Simulation summary

| compound | system | method | remark | result |
|---|---|---|---|---|
| Al vacancy near the heterointerface of Al0.5Ga0.5N grown pseudomorphically on GaN(0001) | GaN (000-1) N-face against Al0.5Ga0.5N, interface 2, 1.0 Å into Al0.5Ga0.5N, site bonded to 4 N | HSE06 | one site in one model; this method missed its lab check | isotropic N-14 hyperfine coupling constant of the atom with the largest spin density, charge state 0 11.5 MHz |
| N substituting for O, with F added, near the a-Al2O3/a-InGaZnO4 interface | in the amorphous InGaZnO4, 6.5 Å away from interface 1 | HSE06 | one site in one model; this method missed its lab check | isotropic N-14 hyperfine coupling constant of the atom with the largest spin density, charge state +2 18.0 MHz |
| Ga vacancy with 2 extra H atoms near the Al2SiO5/GaN(0001) interface | 3.5 Å inside GaN from interface 1, Al2SiO5/GaN on the (0001) Ga face | HSE06 | one site in one model; this method missed its lab check | isotropic N-14 hyperfine coupling constant of the atom with the largest spin density, charge state +3 19.7 MHz |
| an N dangling bond (backed by three Al) with Se in place of the N near the interface of Al2O3 on Al0.25Ga0.75N(0001) | 1.3 Å into the Al0.25Ga0.75N from interface 2, the N face, (000-1), of Al0.25Ga0.75N against Al2O3 | HSE06 | one site in one model; this method missed its lab check | isotropic N-14 hyperfine coupling constant of the atom with the largest spin density, charge state +1 28.8 MHz |
| O vacancy with 2 N in place of 2 O beside it near the interface of orthorhombic Hf0.5Zr0.5O2(100) on amorphous SiO2 | located 0.7 Å inside the orthorhombic Hf0.5Zr0.5O2 layer from interface 1 | HSE06 | one site in one model; this method missed its lab check | isotropic N-14 hyperfine coupling constant of the atom with the largest spin density, charge state +1 20.1 MHz |
| missing O atom with N added, near the boundary of amorphous HfO2 on amorphous SiO2 | in the amorphous HfO2, 5.5 Å away from interface 1 | HSE06 | one site in one model; this method missed its lab check | isotropic N-14 hyperfine coupling constant of the atom with the largest spin density, charge state 0 28.5 MHz |
| N on O's site with added H near the interface of amorphous HfO2 on amorphous In2O3 | 2.3 Å into the amorphous In2O3 from interface 1 | HSE06 | one site in one model; the passivant doesn't stay bonded at the defect; its depth differs with its charge; this method missed its lab check | isotropic N-14 hyperfine coupling constant of the atom with the largest spin density, charge state +5 47.4 MHz |
| Ga dangling bond with N_3 back-bonding and an added H, near the Si3N4-on-GaN(1-100) interface | at a depth of 0.6 Å in the GaN from interface 1 | HSE06 | one site in one model; this method missed its lab check | isotropic N-14 hyperfine coupling constant of the atom with the largest spin density, charge state +1 22.3 MHz |
| V_Al near the interfaces of SiO2 on polar-terminated Al0.25Ga0.75N | Al0.25Ga0.75N side of interface 1 (metal face (0001), against SiO2), 5.9 Å deep, coordinated by 4 N | HSE06 | one site in one model; the defect moves or rebonds away from this site; this method missed its lab check | isotropic N-14 hyperfine coupling constant of the atom with the largest spin density, charge state +2 51.9 MHz |
| interstitial O near the SiO2/GaN(1-100) interface | 5.4 Å into the GaN from interface 1, bonded to 4 Ga at charge +2, bonded to 1 Ga + 1 N at charge 0 | HSE06 | one site in one model; the defect moves or rebonds away from this site; this method missed its lab check | isotropic N-14 hyperfine coupling constant of the atom with the largest spin density, charge state +1 29.0 MHz |